When Sr3As2 (space group P-3m1) is calculated with HSE06, the calculated smallest direct gap is 1.41 eV and the calculated band gap including spin-orbit coupling is 1.26 eV.